Calculated properties

r2SCAN meta-GGA predicts that the 13 non-hydroxyl O atoms (those within 4 Å of the defect) at interstitial H (charge -1; as a hydroxyl; nearest metals Ga at 2.5 Å, In at 2.7 Å, Ga at 2.7 Å, In at 2.9 Å and Ga at 3.1 Å) in amorphous InGaZnO_x (In/Ga/Zn molar ratio 3/1/1) (remark: not checked against measurements; a learned potential made the glass; it may ionize in a larger cell; metals trap two of the electrons, and in HSE06 such forms are almost never as stable as charge +1; includes a lasting rearrangement of the glass; without the cell's charged background, about 0.2 eV higher per unit of positive charge) has an average defect-induced change in the initial-state O 1s binding energy of the same atoms of -0.07 eV. r2SCAN meta-GGA gives an interstitial P atom in HfN (Fm$\bar{3}$m) (P_N plus the kicked-out N atom, p_P2 = 1 bar, competing compounds not considered) (remark: not checked against measurements; the small cell strains the interstitial, raising its energy) a log₁₀ solubility of P (P/host atomic ratio) at 100 °C of -76.0, a log₁₀ solubility of P (P/host atomic ratio) at 400 °C of -44.2 and a log₁₀ solubility of P (P/host atomic ratio) at 800 °C of -29.4.